{"formula": "Pd5CaSb2", "sg": "Immm, #71", "xc": "r2SCAN", "minimum palladium–antimony bond distance d_min [Å]": 2.57, "minimum calcium–antimony bond distance d_min [Å]": 3.29}
{"formula": "RuZr2Sc", "sg": "Immm, #71", "xc": "r2SCAN", "minimum zirconium–ruthenium bond distance d_min [Å]": 2.67, "minimum scandium–ruthenium bond distance d_min [Å]": 2.98}